[r2SCAN meta-GGA] GaSb (F-43m), under a constant hydrostatic tension of 2 GPa, in tension along [111], other stresses relaxed, stress and strain counted from the hydrostatic state: smallest gallium–antimony separation at maximum stress between atoms that were neighbours at zero strain = 2.72 Å, longest Ga-Sb distance at maximum stress among pairs that are neighbours in the undeformed lattice = 3.06 Å